A neutral vacant Cu site (7-fold site) in Y2Cu2GeSn in No. 156 (24-atom cell, from the pure elements) was studied in HSE (remark: doubtful: it includes the strain energy of another functional's geometry), where its formation energy equals 1.0 eV.
Within r²SCAN+D3(BJ)-ATM, a Cd-for-Al substitution in In4AlAs4Sb in No. 119 (1 in 5) (remark: doubtful: it includes the strain energy of another functional's geometry) is found to have a substitution energy of 1.0 eV.
the (010) GaAlSSe2 surface in No. 9 (17.2 Å film) was studied in HSE, where its computed band gap equals 3.0 eV.
Within MS-PBEl, the (100) surface of MoP2 in Cmc21 (7.8 Å film) is found to have a density of states within about 0.2 eV of the Fermi level of 0.718 states/eV per atom.